Calculated properties

MEAM (force field) run on trigonal Fe7Al2 in P-3m1, no. 164 finished: softest optical mode frequency at q = 0 (negative if unstable) = 105.4 1/cm
PBEsol run on monoclinic HfPtZn in P2_1/m, no. 11 finished: mean atomic volume = 16.8 Å^3/atom
HSE06 run on monoclinic Cs2SrSn2SeS3 in Cm, no. 8 finished: average Se nearest-neighbor distance = 2.776 angstrom, average S nearest-neighbor distance = 2.553 angstrom
PBEsol run on tetragonal RuMo5Al2 in P-4m2, no. 115 finished: E_form = -0.22 eV/atom
BEEF-vdW run on Sc5Ga3N8 in Immm (remark: doubtful: it includes the strain energy of another functional's geometry) finished: E_form = -1.10 eV/atom
r2SCAN run on LaBiScAlO6 in R3 finished: softest optical mode frequency at q = 0 (negative if unstable) = 88.91 1/cm
PBEsol run on Cs2ZnCl2Br2 in I4/mmm finished: mean atomic volume = 32.0 Å^3/atom
HSE06 run on hexagonal PtNi5 in P-6m2, no. 187, -1.5% biaxial strain in the (0001) plane (remark: doubtful: the run may have ended in a false, metastable or unconverged electronic or spin state) finished: magnetic moment per atom = 0.81 μB per atom
LDA run on cubic Ti3Ru in Fm-3m, no. 225 finished: average DOS within approximately ±0.2 eV of the Fermi level = 1.695 states/eV per atom, average Fermi velocity = 3.249 10⁵ m/s
HSE06 run on orthorhombic V5Ru in Cmmm, no. 65 (remark: without LO-TO splitting) finished: highest Γ-point phonon frequency = 318 1/cm
r2SCAN run on orthorhombic ordered Cd0.5Hg0.25Zn0.25Te in Pmm2, no. 25 finished: E_form = -0.46 eV/atom
optB88-vdW run on tetragonal HfNb2CN2 in I4mm, no. 107 finished: mean atomic volume = 11.4 Å^3/atom
HSEsol run on hexagonal PbSTe in P6_3mc, no. 186 (remark: doubtful) finished: average DOS within approximately ±0.2 eV of the Fermi level = 0.801 states/eV per atom
HSE06+D3(BJ) run on trigonal Sn2TeSe6 in P-31m, no. 162 finished: electron effective mass = 0.34 mₑ
r2SCAN run on tetragonal EuVNiAs2 in I-4m2, no. 119 finished: average DOS within approximately ±0.2 eV of the Fermi level = 0.592 states/eV per atom, spin polarization around the Fermi energy = 60.94 %, Hill shear modulus = 33.62 GPa, Young's modulus E in the Hill approximation = 87.12 GPa, elastic tensor component C11 = 146.8 GPa, elastic tensor component C12 = 44.14 GPa
PBEsol run on hexagonal Mg2AgAl in P6_3/mmc, no. 194 finished: E_form = -0.11 eV/atom